Calculated properties

Q: What does r2SCAN give for rutile-type silicon dioxide (remark: doubtful: it includes the strain energy of another functional's geometry)?
A: The energy relative to the P1 structure is 89.27 meV/atom.